* F6HgK (P-1, triclinic): r²SCAN computed band gap E_g 0.95 eV
* Cs2PtU3O12 (R-3m): HSE computed band gap E_g 2.97 eV
* Ca4Bi2O (P21/m): HSE computed band gap E_g 0.57 eV
* NSbZn (Cm, monoclinic): HSE computed band gap E_g 0.00 eV
* Ba3(BO3)Br3 (P-1): r2SCAN+rVV10 computed band gap E_g 4.55 eV
* Br8Co2CsMg (P-1, triclinic): HSE computed band gap E_g 0.23 eV
* Ce (Cmcm, orthorhombic): r²SCAN computed band gap E_g 0.00 eV; vs experiment: Ce (β, hexagonal, P63/mmc): band gap = 0 eV (metallic, no gap)
* C10H8Br2N2Pd (C2/c, monoclinic): HSE computed band gap E_g 3.07 eV